{"formula": "α-germanium", "case": "(001)-oriented surface, 13.0 Å thick hydrogen-passivated film", "xc": "GGA-PBE", "surface energy referenced to the bulk and molecular H₂ [J m⁻²]": 0.625}
{"formula": "magnesium zinc mercury oxide (Mg₃Zn₂HgO₆)", "sg": "C2", "case": "(100)-oriented surface, 4.9-Å-thick slab", "xc": "r2SCAN+SOC", "theoretical minimum direct band gap [eV]": 2.008}
{"formula": "Mg₃ZnSi₄O₁₂", "sg": "C2", "xc": "PBE0", "remark": "doubtful: it includes the strain energy of another functional's geometry", "E_mix (ref. ZnSiO₃ and MgSiO₃, both Ibam) [meV atom⁻¹]": -2.071}
{"formula": "nickel tin antimonide (Ni₃Sn₂Sb₂)", "sg": "C2/m", "case": "(001)-oriented surface, 15.3-Å-thick slab", "xc": "r²SCAN", "density of electronic states g(E) within roughly 0.2 eV on either side of the Fermi level [states/eV per atom]": 0.471}